Calculations on Sc3Zr2Bi3 in No. 193 with r2SCAN+rVV10 yield a volume of 23.9 Å³/atom.